Computed values

a mean-field microkinetic model on optB88-vdW//rev-vdW-DF2 (worse than guessing on published processes) run on thermal ALD of Rh on Rh(211) from Rh(CH2CHCHCH2)Cp, then O3, doses: 10 Pa for 2 s then 100 Pa for 10 s, with 5 s purges (remark: this model missed its lab check; every site acts as a step edge in the model; the precursor already loosens a ligand as it lands; the model has no sink for the precursor's carbon, so any that stays limits growth; crowding rests on a rough rule; saturation is unsure, as dense layers rebuild the surface; self-limited growth) finished: net Rh growth per cycle (300 °C) = 4.6 atoms/nm², net Rh growth per cycle (400 °C) = 3.2 atoms/nm²